Simulation summary

According to r2SCAN+D3(BJ), β-InI₃ has a minimum first-shell distance around In of 2.670 Å and a distance from In to its farthest first-shell neighbor of 2.863 Å.

According to EAM (force field), Mo₇Ti in C2/m, monoclinic has a mean atomic volume of 16 Å³ per atom.